First-principles data

An ordered monolayer of the amine C4H11N (R-NH2 → RNH2*, R = butyl) on bare Ir(111) surface was studied in r2SCAN+rVV10 on rev-vdW-DF2 geometries (remark: not checked against measurements; a thicker slab probably binds a little more strongly; a small difference, which magnifies errors), where its reaction energy ΔE_r per molecule inserted into the monolayer (from 3.93 to 4.49 molecules/nm², negative if downhill) equals -0.9 eV and its reaction energy ΔE_r per molecule inserted into the monolayer (from 4.49 to 5.24 molecules/nm², negative if downhill) equals -0.7 eV.

Within one-shot HSE06 on r2SCAN+rVV10 orbitals and geometries, a free-standing (-111) film of 6 cation layers cut from monoclinic (P21/c) ZrO2 (bare, doped with 1 Y for Zr and 1 interstitial H per 44 Å² cell, dopants in the middle layers) (remark: not checked against measurements) is found to have a solution energy for uptake of bixbyite Y2O3 and H2O and release of monoclinic ZrO2 of 0.206 eV per Y.

the reaction Al(CH3)2Cl* → Al(CH3)2* + Cl* on Al-terminated Al3Ta(110) precovered with 3.6 N(CH3)2 per nm² (1.4 nm² cell) was studied in harmonic transition-state theory on optB88-vdW//rev-vdW-DF2 (remark: the same calculation in rev-vdW-DF2 missed its lab check on clean surfaces' barriers; the layer rearranges into a higher form than its reference, and a lower one may exist; may be too fast, as any rise to the separated fragments isn't counted), where its log10 of the forward rate constant in s⁻¹ at 200 °C equals 8.2, its log10 of the forward rate constant in s⁻¹ at 300 °C equals 9.2, its log10 of the forward rate constant in s⁻¹ at 400 °C equals 9.9 and its log10(s_r) at 300 °C, with s_r the reactive sticking coefficient without blocking by the layer equals -4.7.

Within LAK on r2SCAN geometries, an O atom (bonded to 4 Zn; 3.93 Å from the defect) at interstitial H (charge -1; as H on metal; nearest metals In at 1.8 Å, Ga at 2.2 Å, Zn at 2.6 Å, Zn at 2.7 Å and Ga at 2.9 Å) in non-crystalline In–Ga–Zn oxide with [In]:[Ga]:[Zn] = 5:1:6 (remark: such values missed their lab check; a learned potential made the glass; usually not the lowest form at this charge) is found to have a ¹⁷O NMR quadrupolar coupling parameter C_Q of 2.51 MHz.